| formula | system | method | VBM depth below vacuum [eV] |
|---|---|---|---|
| (010)-oriented monoclinic HfO$_2$ surface | film 10.4 angstroms in thickness | PBE | 3.67 |